DFT-PBE run on TiNbN2(001) surface [I41/amd, no. 141], t_film = 8.7 Å finished: surface energy per unit area = 1.22 J/m2
DFT-r2SCAN run on Co3Pt(111) surface [Pm-3m, no. 221], t_film = 4.2 Å (remark: doubtful: it includes the strain energy of another functional's geometry) finished: surface energy per unit area = 1.95 J/m2
DFT-PBEsol run on InGaN2 [P3m1], (11-20) surface, 5.0 Å film finished: surface energy per unit area = 1.51 J/m2
DFT-PBE run on silver diphosphide(001) surface [P21/c, no. 14], t_film = 10.9 Å finished: surface energy per unit area = 0.91 J/m2
DFT-PBE run on CsCl-type nickel monoaluminide(110) surface, t_film = 4.1 Å finished: surface energy per unit area = 1.63 J/m2
PET-MAD-S 1.6 (machine-learned potential) run on C40 tantalum disilicide(0001) surface [P6422, no. 181], t_film = 6.6 Å finished: surface energy per unit area = 2.28 J/m2
DFT-PBEsol run on NbW2CrP2(110) surface [P4mm, no. 99], t_film = 6.8 Å (remark: doubtful: it includes the strain energy of another functional's geometry) finished: surface energy per unit area = 2.12 J/m2
DFT-r2SCAN run on η-AuSn4 [Ccce], (110) surface, 8.5 Å film (remark: doubtful: it includes the strain energy of another functional's geometry) finished: surface energy per unit area = 0.38 J/m2